Computed values

Crystal  Symmetry  Theory  Refractive index at 589 nm (perpendicular to the ab plane)  Refractive index at 589 nm (along a)  Refractive index at 589 nm (along b)
Pu₂N₂F  C2/m  r2SCAN shifted to the HSE06 gap  1.84  2.14  2.47